- kyawthuite (bismuth antimonate): r2SCAN density-of-states mass of the electrons 1.38 mₑ, electron mass in the lightest direction 0.45 mₑ, electron mass in the heaviest direction 4.29 mₑ, electrons' distance to the next band at their edge 0.80 eV, density-of-states mass of the holes 4.08 mₑ, hole mass in the lightest direction 1.26 mₑ
- BaTi(PO4)2 (C2/m): r2SCAN+rVV10 formation energy -3.01 eV per atom
- MoLi4O5 (P-1): r2SCAN formation energy -2.30 eV per atom
- Li3NaCsCl5 (Pm): r2SCAN largest coupling of a longitudinal thickness vibration 28.5 %, largest longitudinal piezoelectric strain coefficient 74.9 pC/N, largest longitudinal piezoelectric stress coefficient 0.71 C/m², largest transverse coefficient e31,f of a clamped film 0.70 C/m², largest longitudinal piezoelectric voltage coefficient 626.1 mV m/N, largest harvesting figure e31,f²/ε 5.8 GPa
- TlScOF2 (P4/mmm): PBEsol, of the electrons alone, at long wavelengths refractive index 2.139, birefringence 0.136
- Pd5Tl2Se6 (P-3m1): r2SCAN density 8.41 g/cm³, energy above competing phases 32 meV/atom, cohesive energy 3.46 eV/atom, states at Fermi level 0.19 per eV per atom
- Sn5SiO12P2 (P2_1): r2SCAN+rVV10 net magnetic moment 0.00 μB per atom
- NbCs3O4 (I-42m): HSE06 calculated least direct gap 4.94 eV
- PdCsH4 (Cmcm), wavelength: 633, thickness: 10: r2SCAN+rVV10 least plasma energy over polarisations 0.17 eV, width of the clear window above the lowest plasmon 1.61 eV, reflectance at 633 nm 35 %, plasmonic quality −ε1/ε2 at 633 nm 0.00, lightness L* 53, redness a* 19
- GaNaK2P2 (Ibam): r2SCAN (remark: without LO-TO splitting) highest zone-center phonon frequency 288 cm⁻¹
- CsNb2O6H (Cc): HSE06 calculated least direct gap 4.83 eV
- Sn8Ir4Mo3 (P-3m1): r2SCAN density 11.28 g/cm³, energy above competing phases 134 meV/atom, cohesive energy 4.83 eV/atom, states at Fermi level 0.40 per eV per atom
- K3OBr (Pm-3m): r2SCAN+rVV10 hole mass in the heaviest direction 1.83 mₑ, holes' distance to the next band at their edge 0.00 eV, electrons' least distance to the next band, among the states near their edge 1.53 eV, holes' least distance to the next band, among the states near their edge 0.00 eV, distance from the electrons' edge to the other spin's 0.00 eV, distance from the holes' edge to the other spin's 0.00 eV
- BeCN2 (Cmc2_1): r2SCAN (remark: without LO-TO splitting) highest zone-center phonon frequency 1487 cm⁻¹
- Ba3I2F4 (I4/mmm): r2SCAN volume 26.6 Å³ per atom
- CdRb2Cl2F2 (I4/mmm): HSE06 calculated band gap 5.40 eV
- Ta3Te2 (P4/nmm): r2SCAN+rVV10 volume 22.5 Å³ per atom
- PtSnSe (Pca21): HSE06 volume 20.7 Å³ per atom
- ZrBeB (Pmma): r2SCAN formation energy -0.61 eV per atom
- InZnSbTe (R3m): r2SCAN+rVV10 formation energy -0.32 eV per atom
- Os2ZrMg (Fm-3m): r2SCAN+rVV10 volume 16.1 Å³ per atom
- SnKBr2F (Imm2): HSE06 calculated least direct gap 3.99 eV
- CuKI2 (I4/mcm): r2SCAN+rVV10 density 4.80 g/cm³, energy above competing phases 58 meV/atom, cohesive energy 2.88 eV/atom
- AlGeSe (R-3m): optB86b-vdW formation energy -0.50 eV per atom